amorphous-state HfF4, ligand transfer F* + AlH(CH3)2 → H* + AlF(CH3)2, which hands H to a top Hf atom (originally bonded to 6 F), cell area 1.39 nm² by ωB97M-V//r2SCAN+rVV10 (remark: not checked against measurements; one site of one small amorphous model) → adsorption energy of the unreacted molecule (negative = exothermic) -1.80 eV, net reaction energy including product desorption, relative to the separated reactants 0.34 eV, reaction energy before product desorption, relative to the separated reactants -1.52 eV, energy change on desorption of the gaseous product 1.86 eV
FeF3 bulk (R-3c), etch reaction FeF3(s) + HCl(g) → FeF2Cl(g) + HF(g) by ωB97M-V//r2SCAN+rVV10 (remark: only r2SCAN+rVV10 has a lab check's verdict) → total reaction energy per atom removed 2.70 eV
elementary step cyclo[CH(CH3)CH2CH2CH2CH2]* → cyclo[C(CH3)CH2CH2CH2CH2]* + H* on D0₂₃-type ZrAl3(110) with Al termination by harmonic transition-state theory on RPBE//rev-vdW-DF2 (remark: the reactant is unbound in this method, so this means little) → 200 °C forward rate constant, log10(k/s⁻¹) -4.4, 300 °C forward rate constant, log10(k/s⁻¹) -1.5, 400 °C forward rate constant, log10(k/s⁻¹) 0.5
monoclinic HfO2(001) hydroxylated to 7.6 bridged OH groups/nm², surface Hf atom (bonded to 6 O, and to O of the adsorbate; 1.1 Å below the adsorbate-free surface's top heavy atom) beside intact adsorbed acetic acid, 0.95 nm⁻² coverage by HSE06 ΔSCF on r2SCAN+rVV10 geometries (remark: its lab check passed, but had no case like this; at best metastable, as a reacted form is lower; less sure for a transition metal in a compound) → Hf 4f7/2 binding energy shift relative to the substrate peak 0.07 eV
β-Si3N4(0001) with 6.0 NH2 and 6.0 NH per nm², etch step (*N)2TiF2 + HCl(g) → (*N)TiClF2 + *NH (HCl breaking the Ti-N back bond; once the site has reacted with 1 HF; Ti in place of the reacting Si atom; the site also has a dative bond to *NH2), 1.50 nm² cell by r2SCAN+rVV10 (remark: not checked against measurements) → E(product) − E(separated reactants) -1.37 eV
individual Mg adatom on the (2×1) reconstruction of Si(100) with all dimer atoms singly Cl-terminated by HSE06+D3(BJ)//r2SCAN+rVV10 (remark: the same calculation in r2SCAN+rVV10 missed its lab check on metal adatoms; the adatom is metastable, as it's lower once it enters or rearranges the surface; may depend on the cell and k-mesh) → adatom adsorption energy E_ads (gas-phase atom as zero, negative if bound) -1.134 eV
shorted MIM structure with VN(001) plates and a (001)-oriented P4mm KNbO3 insulator, 16 cation planes thick, ending in NbO2 below and KO above, rock-salt VN strained to fit the film, started as one domain, polarized away from the top interface, planes counted from the interface that the polarization points away from by r2SCAN+rVV10 (remark: not checked against measurements) → out-of-plane polar offset Δz(cation–anion) at cation plane 13 0.07 Å, out-of-plane polar offset Δz(cation–anion) at cation plane 14 0.10 Å, out-of-plane polar offset Δz(cation–anion) at cation plane 15 0.03 Å, out-of-plane polar offset Δz(cation–anion) at cation plane 16 0.03 Å
wurtzite GaN with Be on 4.17% of the cation sites and Hf on 4.17% of the cation sites, stress-free, one quasi-random Ga44Be2Hf2N48 cell, lowest unconstrained path found for polarization reversal in 48 formula units by r²SCAN (remark: not checked against measurements) → energy barrier for polarization reversal 108.5 meV per formula unit
the reaction Ru(PF3)5* → Ru(PF3)4* + PF3* on Ru(0001) precovered with 7.5 H per nm², 1.59 nm² cell by optB88-vdW//rev-vdW-DF2 (remark: the same calculation in rev-vdW-DF2 missed its lab check on clean surfaces' barriers; the barrier may be too high, as the path starts above the reactants' lowest state; no saddle was found on the path; the clean surface's value is doubtful) → change in energy of the proposed path's highest point on going from the clean to the covered surface, both measured from the gas 0.61 eV
SiO2 glass with six Si atoms per OH group (represented by Si36O75H6), one NO molecule, at one cell's bottleneck, in a ring of 6 Si and 6 O atoms, centred 1.96 Å from the nearest atom of the undisturbed glass, closest contact N to O 2.40 Å by transition-state theory on r2SCAN+rVV10 (remark: not checked against measurements; the glass is a bond-switching model; the search can miss sites where the gas takes an electron or reacts; uncertain by an order of magnitude or more; a real film may be far more permeable) → log10 of that cell's dilute-gas permeability in mol/(m s Pa) at 25 °C -33.7, log10 of that cell's dilute-gas permeability in mol/(m s Pa) at 200 °C -27.1, log10 of that cell's dilute-gas permeability in mol/(m s Pa) at 400 °C -23.8
Cu(iPr-amd) + O → Cu(CH3CH(CH2)NC(CH3)NCH(CH3)CH3) + OH (gas-phase abstraction), iPr-amd: N,N'-diisopropylacetamidinate by PW6B95-D3(BJ)//ωB97X-D3(BJ) (remark: the same calculation in ωB97M-V missed its lab check on transition metals' reaction enthalpies) → enthalpy of reaction at 298 K -41.2 kJ mol⁻¹
the gas-phase dissociative ionization e⁻ + WO2Et2 → WO2Et⁺ + C2H5 + 2 e⁻ by CCSD(T)//ωB97X-D3(BJ) (remark: not checked against measurements) → 0 K thermochemical threshold energy 11.38 eV
polar orthorhombic (Pca21) Hf0.5Zr0.5O2 with Mg on 3.12% of the cation sites and W on 3.12% of the cation sites, stress-free, one quasi-random Hf15Zr15MgWO64 cell, uniform polarization reversal with the polar and spacer layers swapping roles by r2SCAN+rVV10 (remark: not checked against measurements; another path to the same state is lower) → energy barrier for polarization reversal 77.0 meV per formula unit
gaseous Ni(NH2)2, name: diamidonickel by G0W0@ωB97X-D3(BJ)//ωB97X-D3(BJ) (remark: not checked against measurements) → binding energy of occupied level 7 counted down from the HOMO, degenerate levels counted once 10.6 eV, binding energy of occupied level 8 counted down from the HOMO, degenerate levels counted once 10.9 eV, binding energy of occupied level 9 counted down from the HOMO, degenerate levels counted once 11.9 eV, binding energy of occupied level 10 counted down from the HOMO, degenerate levels counted once 12.2 eV, binding energy of occupied level 11 counted down from the HOMO, degenerate levels counted once 12.4 eV, binding energy of occupied level 12 counted down from the HOMO, degenerate levels counted once 13.0 eV
F-43m GaAs host with antimony incorporated at 3.12% of the arsenic lattice positions (6.9×10²⁰ cm⁻³), without spin-orbit coupling, periodic arrangement of neutral dopant atoms, undoped bulk r2SCAN cell dimensions by r²SCAN (remark: not checked against measurements) → relative conduction band velocity at E_F assuming one electron per dopant (doped over undoped, with the dopant-array band-folding correction) 1, spectral weight of the unfolded conduction band at the level corresponding to one electron per dopant 98 %, Sb contribution to the conduction band at the energy reached by filling it with one electron per dopant 1.0 %, conduction-band character from the original atom on the dopant site before substitution, at the one-electron-per-dopant Fermi level 1.2 %
cadmium (Cd) (P63/mmc), (10-10) slab, outermost Cd atom of a relaxed 1×1 slab, thickness 15.4 Å, interlayer spacing 1.71 Å at the cleavage plane by r²SCAN (remark: may depend on the slab's thickness) → atomic displacement along the outward surface normal from the bulk-truncated position 0.01 Å, displacement parallel to the surface from the ideal bulk site 0.00 Å, net Bader charge 0.02 e, nearest-neighbor Cd-Cd distance 2.96 Å